Computed values

PBE run on AuClCsI2 (C2/m) finished: enthalpy of formation = -0.86 eV per atom
r2SCAN+U run on CuF6FeK2 (Fm-3m) finished: enthalpy of formation = -2.56 eV per atom
r2SCAN+rVV10 run on LiCdGa3Sb4 (I222) finished: enthalpy of formation = -0.23 eV per atom
r2SCAN+rVV10 run on AgBI4 (P-42c) finished: enthalpy of formation = -0.12 eV per atom
r²SCAN run on BO4Ta (I41/a) finished: enthalpy of formation = -2.72 eV per atom
r2SCANh run on Ba2CaGe2O7 (P-421m) finished: enthalpy of formation = -2.64 eV per atom
r²SCAN run on Li5NiSb2 (P-4m2) finished: enthalpy of formation = -0.56 eV per atom
r²SCAN run on B4KPt4 (I4/m) finished: enthalpy of formation = -0.26 eV per atom
r²SCAN run on Br6LaNa3 (R3) finished: enthalpy of formation = -1.98 eV per atom
r²SCAN run on H3Sr2 (P63/mmc) finished: enthalpy of formation = -0.51 eV per atom
r²SCAN run on Na2S5Si2 (Cmcm) finished: enthalpy of formation = -1.07 eV per atom
r2SCAN+rVV10 run on H4K2Na2Pd (I4/mmm) finished: enthalpy of formation = -0.28 eV per atom
r2SCAN+rVV10 run on AsCl5 (Pmmn) finished: enthalpy of formation = -0.65 eV per atom
r2SCAN+U run on Mg2Ni3O8 (R-3m), spin polarisation off finished: enthalpy of formation = -1.49 eV per atom
r2SCAN+rVV10 run on In2Li5Te (P3m1) finished: enthalpy of formation = -0.57 eV per atom
r²SCAN run on H6LuNi2 (Fm-3m) finished: enthalpy of formation = -0.37 eV per atom
r2SCAN+U run on AgBa2O6U (I4/mmm) finished: enthalpy of formation = -2.69 eV per atom
r²SCAN run on LiO4Pd2Rb3 (P2/m) finished: enthalpy of formation = -1.11 eV per atom
PBE run on β-MoB (Cmcm) finished: enthalpy of formation = -0.50 eV per atom [experiment: MoB (phase not stated): formation enthalpy -21 kcal/mol (298 K)]
r²SCAN run on AsBaBeH (P4/nmm) finished: enthalpy of formation = -0.73 eV per atom
r²SCAN run on O13V4W (Pmm2) finished: enthalpy of formation = -2.42 eV per atom
PBE run on Zr3Cu4Ge4 (Immm) finished: enthalpy of formation = -0.48 eV per atom
r²SCAN run on Mg7Mn (Im-3m) finished: enthalpy of formation = 0.06 eV per atom
r2SCANh run on LiScTiO4 (C2) finished: enthalpy of formation = -3.29 eV per atom